Computed values

## gas-phase reaction ZnHEt → ZnH + Et
a collision-limit estimate on ωB97M(2)//PBE0-D3(BJ) results
remark: not checked against measurements
common logarithm of an upper bound on the high-pressure-limit rate constant in s⁻¹ at 200 °C: -13.4
common logarithm of an upper bound on the high-pressure-limit rate constant in s⁻¹ at 300 °C: -7.9
common logarithm of an upper bound on the high-pressure-limit rate constant in s⁻¹ at 400 °C: -4.1

## hydrogenated amorphous silicon carbonitride (a-SiCN:H, 39 at.% H, Si36N22C28H54 cell), one CO2 molecule, transition state at the bottleneck of one simulation cell, in a ring of 13 Si, 10 C and 3 N atoms, centered 1.98 Å from the nearest atom of the unperturbed glass, shortest contact O–H 2.27 Å
r2SCAN+rVV10 results
remark: the glass is a bond-switching model; for the intact gas, which may also react with the glass
ω_harm of the guest (highest mode, fixed host): 2410 cm-1
2nd highest guest harmonic frequency in the frozen-host approximation: 1350 cm-1
3rd highest harmonic normal-mode frequency of the gas species with the glass network fixed: 630 cm-1
ω_harm of the guest (4th highest mode, fixed host): 620 cm-1
ω_harm of the guest (5th highest mode, fixed host): 220 cm-1
ω_harm of the guest (6th highest mode, fixed host): 150 cm-1

## the gas-phase protolysis SiH2I2 + HCl → SiH2ClI + HI
transition-state theory with Eckart tunneling on ωB97M-V//ωB97X-D3(BJ) results
remark: this method missed its lab check on rates
base-10 logarithm of the high-pressure-limit probability of reaction per collision at 100 °C: -23.7
base-10 logarithm of the high-pressure-limit probability of reaction per collision at 200 °C: -19.4
base-10 logarithm of the high-pressure-limit probability of reaction per collision at 300 °C: -16.6
base-10 logarithm of the high-pressure-limit probability of reaction per collision at 400 °C: -14.6

## W_Ga with added H near the a-HfO2/a-InGa3Zn2O8 interface, at a depth of 1.5 Å in amorphous InGa3Zn2O8 from interface 1
HISS results
remark: one site in one model; the glass itself may hold the carrier; includes a wider rearrangement of the stack; the same calculation in HSE06 missed its lab check
thermodynamic transition level ε(+4/+3) relative to the valence band maximum of amorphous InGa3Zn2O8: 3.61 eV